Calculated properties

Q: What does SevenNet-0 (machine-learned potential) give for Co1 Ni1 Pd2 Sb8 (P-1) (+0.75% biaxial strain in the (001) plane)?
A: The energy difference ΔE with respect to the unstrained lattice is 0.619 meV atom⁻¹ and the average in-plane normal stress (+ tensile, − compressive) is 0.604 GPa.